Simulation summary

- D019 MoCo₃, -3% strain applied along the [11̄00] axis: DFT (LDA) magnetic moment 0.06 μB/atom